Calculated properties

Task: estimate the r2SCAN meta-GGA result for monoclinic SbO$_2$F (Cc, no. 9).
Answer: highest longitudinal-optic (LO) polar mode frequency 919 cm-1